crystal	symmetry	system	theory	remark	result
YNiSi	P4/nmm	-	PBEsol	-	lowest optical phonon at the zone centre (negative if imaginary) 114.8 cm⁻¹; resistivity from phonons at 300 K (in the basal plane) 60.10 μΩ cm; resistivity from phonons at 300 K (along c) 83.03 μΩ cm; electron-phonon coupling constant λ 0.649; electrons' mean free path at 300 K 2.471 nm
WAlO4	C2/m	-2% biaxial strain in the (001) plane	r²SCAN	-	lowest optical phonon at the zone centre (negative if imaginary) 159.6 cm⁻¹
wurtzite MgTe	P63mc	+4.5% shear strain between [11-20] and [1-100]	AM05	without LO-TO splitting	highest zone-center phonon 258 cm-1
VMo3N4	P-3m1	-	N12	-	volume 9.4 Å³/atom
CaAl2O4	P6322	-	MACE-MPA-0 (machine-learned potential)	-	lowest optical phonon at the zone centre (negative if imaginary) -164.7 cm⁻¹
HfPd5Al	P4/mmm	-	SevenNet-0 (machine-learned potential)	-	elastic constant C44 54.19 GPa; Poisson's ratio (Hill average) 0.380; longitudinal speed of sound in a polycrystal 4.522 km/s; transverse speed of sound in a polycrystal 1.989 km/s; elastic Debye temperature 262.5 K
AgCu2PS4	Pmn21	+2.4% uniaxial strain along [010]	evGW@r2SCAN	-	theoretical band gap 2.22 eV
CdMn2SnO6	R3	on the lattice of ZnMn2SnO6	PET-OMat-S (machine-learned potential)	-	lowest optical phonon at the zone centre (negative if imaginary) 118.4 cm⁻¹
MgZr3N	Pm-3m	-	LDA	-	volume 17.6 Å³/atom
ZnGeO3	Amm2	-	PBE0+SOC	without LO-TO splitting	highest zone-center phonon 864 cm-1
Mg2In2S2Se3	P-3m1	-	HSE06+D3	without LO-TO splitting	highest zone-center phonon 406 cm-1
Nb5Ag	Cmmm	on the lattice of Nb5Cu	PBEsol	without LO-TO splitting	highest zone-center phonon 250 cm-1